Computed values

Ti4RuIrSi4 [C2/m] by LAK (remark: doubtful: it includes the strain energy of another functional's geometry) → E_mix (ref. Ti2IrSi2 and Ti2RuSi2, both Immm) -0.365 meV atom⁻¹